At the r2SCAN level, Na2Hf2Sb2O [I4/mmm] shows an atomic volume of 22.6 Å^3/atom.

At the r2SCAN level, MgPdCd [Pnma] shows an atomic volume of 17.6 Å^3/atom.

At the r2SCAN level, BaRhGe [P4/nmm] shows an atomic volume of 29.5 Å^3/atom.

According to r2SCAN, Sr2Ca3Ge3 [Fmmm] has an atomic volume of 29.6 Å^3/atom.

According to r2SCAN+rVV10, Li4ZnAs2 [R3m] has an atomic volume of 15.3 Å^3/atom.

At the r2SCAN+rVV10 level, CaIn2As2 [P63/mmc] shows an atomic volume of 26.5 Å^3/atom.

At the r2SCAN+rVV10 level, KGeF3 [R3m] shows an atomic volume of 18.2 Å^3/atom.

At the r2SCAN level, TiP2Se2S4 [Fdd2] shows an atomic volume of 27.9 Å^3/atom.

At the r2SCAN level, Ac3As [P-6m2] shows an atomic volume of 41.6 Å^3/atom.

According to r2SCAN, La3Y4Pd2Ag3 [P4/mmm] has an atomic volume of 25.7 Å^3/atom.

According to r2SCAN+rVV10, CsCl3 [I4/mcm] has an atomic volume of 33.5 Å^3/atom.

According to r2SCAN, CsInF4 [P4/mmm] has an atomic volume of 19.7 Å^3/atom.